Computed values

[r2SCAN+rVV10 with HSE06 band edges] monoclinic Ta₂O₅ (100) with a tetragonal Sn (100) overlayer (remark: this method failed a lab check: a barrier's change between two metals on one substrate): Schottky barrier Φ_n = 0.30 eV, Schottky barrier Φ_p = 4.39 eV
[r2SCAN+rVV10 with HSE06 band edges] rock-salt MgO (100) with an orthorhombic Ag₃Sn (001) overlayer (remark: this method failed a lab check: a barrier's change between two metals on one substrate): Schottky barrier Φ_n = 3.49 eV, Schottky barrier Φ_p = 3.20 eV
[r2SCAN+rVV10 with HSE06 band edges] InSe (0001) (P6₃/mmc) with a cubic Ba₃SnO (111) overlayer (remark: this method failed a lab check: a barrier's change between two metals on one substrate): Schottky barrier Φ_n = 0.18 eV, Schottky barrier Φ_p = 0.94 eV
[HSE06 hybrid DFT] NiSi(100)/Si(111) interface with Ga substituted for Si, 1.3×10¹⁴ per cm² (remark: an idealized interface; the same calculation in r2SCAN failed its lab check): barrier height for electrons (Φ_B,n) = 0.54 eV, Φ_Bp = 0.61 eV